Simulation summary

We ran r2SCAN with HSE06 band edges on a Ru vacancy in cubic TaRuAs (F-43m) (at the chemical potential limit most favorable to the defect) and found that its formation energy ΔE_f with the Fermi level at the center of the bandgap is 2.19 eV.